According to DFT (r2SCAN), La4Ge2As [I-42d] has a density of 6.33 g/cc, an energy relative to competing phases of 12 meV atom⁻¹, an atomization energy per atom of 4.93 eV/atom and an electronic DOS g(EF) of 1.07 per eV per atom. According to DFT (r2SCAN), Sm₂Li₂Si₃ [Cmcm] has a density of 4.92 g/cc, an energy relative to competing phases of -15 meV atom⁻¹ and an electronic DOS g(EF) of 0.15 per eV per atom. According to DFT (r2SCAN), Ba₂Ge₃ [Cmcm] has a density of 5.44 g/cc, an energy relative to competing phases of 64 meV atom⁻¹, an atomization energy per atom of 3.75 eV/atom and an electronic DOS g(EF) of 0.56 per eV per atom. At the DFT (r2SCAN) level, In₅Cu₂Zr₄ [I4/mmm] shows a density of 7.93 g/cc, an energy relative to competing phases of 128 meV atom⁻¹, an atomization energy per atom of 4.11 eV/atom and an electronic DOS g(EF) of 0.60 per eV per atom. At the r2SCAN+U level, rock-salt MnO [Fm-3m] shows a density of 5.38 g/cc and an energy relative to competing phases of -60 meV atom⁻¹. Experiment gives it a density of 5.39 g/cm³ (single crystal, 298 K). According to DFT (r2SCAN), CuBC₄N₄ [P4̄3m] has a density of 1.90 g/cc, an energy relative to competing phases of 493 meV atom⁻¹ and an atomization energy per atom of 5.75 eV/atom. Experiment gives CuBC4N4 (P-43m) a density of 1.94 g/cm³ (experimental density, not X-ray). At the r2SCAN+rVV10 level, ordered Hg₀.₅Cd₀.₅SnSb₂ [I4̄] shows a density of 6.27 g/cc, an energy relative to competing phases of 23 meV atom⁻¹, an atomization energy per atom of 2.53 eV/atom and an electronic DOS g(EF) of 0.004 per eV per atom. According to DFT (r2SCAN), SrB₂S₄ [P2₁/c] has a density of 2.97 g/cc, an energy relative to competing phases of -18 meV atom⁻¹ and an atomization energy per atom of 4.79 eV/atom. According to r2SCAN+rVV10, Rh4GaGe3 [R3] has a density of 10.29 g/cc, an energy relative to competing phases of 51 meV atom⁻¹, an atomization energy per atom of 5.38 eV/atom and an electronic DOS g(EF) of 0.61 per eV per atom. According to DFT (r2SCAN), Zr₃C₂N [P3̄m1] has a density of 6.76 g/cc, an energy relative to competing phases of 2 meV atom⁻¹, an atomization energy per atom of 7.55 eV/atom and an electronic DOS g(EF) of 0.17 per eV per atom. At the DFT (r2SCAN) level, MnNaRb₂F₆ [I4/mmm] shows a density of 4.01 g/cc, an energy relative to competing phases of -32 meV atom⁻¹ and an atomization energy per atom of 4.15 eV/atom. At the DFT (r2SCAN) level, Cu₁₅Ca₂Li₂ [R3̄m] shows a density of 6.67 g/cc, an energy relative to competing phases of -7 meV atom⁻¹, an atomization energy per atom of 3.55 eV/atom and an electronic DOS g(EF) of 0.31 per eV per atom. At the r2SCAN+rVV10 level, LaSeBr [P2₁/c] shows a density of 5.14 g/cc, an energy relative to competing phases of 17 meV atom⁻¹ and an atomization energy per atom of 5.12 eV/atom. According to DFT (r2SCAN), WY₆O₁₂ [R3̄] has a density of 5.89 g/cc, an energy relative to competing phases of -9 meV atom⁻¹ and an atomization energy per atom of 7.14 eV/atom. Measurements on WY6O12 (Fm-3m) find a density of 6000 kg/m³. At the r2SCAN+rVV10 level, BiBa₂ [I4/mmm] shows a density of 6.04 g/cc, an energy relative to competing phases of 20 meV atom⁻¹, an atomization energy per atom of 3.34 eV/atom and an electronic DOS g(EF) of 0.41 per eV per atom. At the r2SCAN+U level, SrLaFeSnO6 [P21] shows a density of 6.44 g/cc and an energy relative to competing phases of 21 meV atom⁻¹. At the DFT (r2SCAN) level, CrMn₂SbO₆ [R3] shows a density of 5.59 g/cc, an energy relative to competing phases of 48 meV atom⁻¹ and an atomization energy per atom of 4.90 eV/atom. At the DFT (r2SCAN) level, Fe₂B₇ [Pbam] shows a density of 4.83 g/cc, an energy relative to competing phases of 15 meV atom⁻¹, an atomization energy per atom of 5.95 eV/atom and an electronic DOS g(EF) of 0.17 per eV per atom. According to DFT (r2SCAN), Cs4FeGa3S8 [P1] has a density of 3.48 g/cc, an energy relative to competing phases of 33 meV atom⁻¹ and an atomization energy per atom of 3.65 eV/atom. According to DFT (r2SCAN), ZrBa₆O₈ [I4/mmm] has a density of 5.88 g/cc, an energy relative to competing phases of 24 meV atom⁻¹ and an atomization energy per atom of 5.73 eV/atom. At the r2SCAN+rVV10 level, BiBa₆P₃ [P2₁/m] shows a density of 4.66 g/cc, an energy relative to competing phases of 18 meV atom⁻¹ and an atomization energy per atom of 3.88 eV/atom. At the DFT (r2SCAN) level, Zr2TaC3 [C2/m] shows a density of 8.97 g/cc, an energy relative to competing phases of -1 meV atom⁻¹, an atomization energy per atom of 7.97 eV/atom and an electronic DOS g(EF) of 0.22 per eV per atom. At the r2SCAN+rVV10 level, InPdCa [Pnma] shows a density of 6.49 g/cc, an energy relative to competing phases of -27 meV atom⁻¹, an atomization energy per atom of 3.86 eV/atom and an electronic DOS g(EF) of 0.43 per eV per atom. According to r2SCAN+rVV10, RhAgRb₂Br₆ [P3̄m1] has a density of 4.67 g/cc, an energy relative to competing phases of 19 meV atom⁻¹ and an atomization energy per atom of 3.07 eV/atom.